Simulation summary

According to SG4, the (110) surface of Ca2MgAu (P4/mmm) (7.6 Å film) has a work function of 2.75 eV.
At the HSE06 level, a (110) thin film of Ru2Co2NiSi10 (slab thickness of about 9 Å, surface indexed in the ordered cell) (remark: doubtful: this k-mesh is coarse for a metal) shows a work function of 4.97 eV.
At the r²SCAN+SOC level, the Sc2RuPd (110) surface (P4/mmm) (9.1 Å thick film) shows a work function of 3.99 eV.
According to r2SCAN, a neutral Hf vacancy (site 2 of 2) in a sheet of Hf2ZrS4Se2 (36-atom cell) has a work function of 6.58 eV.